Computed values

formula & system & theory & remark & result \\
\hline
structural model 3 of the Si(001)/SiO₂ interface & Si dangling bond (backed by three Si, a centre of the Pb family) with added O near the interface, in the silicon, 0.9 Å away from interface 1 & r2SCAN & one site in one model; the site was built around H, so may be tight; a lower structure may be missing; the passivant also bonds to other atoms; includes a wider rearrangement of the stack; its rebonding leaves an atom further out short of a bond; not checked against measurements & E_bind of O (isolated-atom reference, positive = stable against loss of the atom), same charge 0 with and without the atom 7.70 eV; E_bind of O (isolated-atom reference, positive = stable against loss of the atom), same charge -1 with and without the atom 7.37 eV; binding energy Eb with respect to a free O atom (EF at Si mid-gap, Eb > 0 if bound) 7.70 eV; dissociation energy to release a free O atom with the Fermi level at the CBM of Si (positive if bound) 7.54 eV \\
amorphous In-Ga-Zn oxide (In:Ga:Zn = 2:1:3) & In atom (bonded to 6 O at 2.11 to 2.31 Å), defect-free, quenched sample 4 & r²SCAN with semicore states & such values missed their lab check, which had only other elements; a learned potential made the glass & QCC C_Q for In-115 230 MHz \\